DFT results

| formula | space group | functional | remark | enthalpy of mixing ΔH_mix from the Pm end members W3MoSe4Te4 and W3MoSe4S4 [meV/atom] |
|---|---|---|---|---|
| W3MoSe4TeS3 | Pm | LDA+SOC | doubtful: it includes the strain energy of another functional's geometry | 7.484 |
| W3MoSe4Te2S2 | Pm | HSEsol | doubtful: it includes the strain energy of another functional's geometry | 15.61 |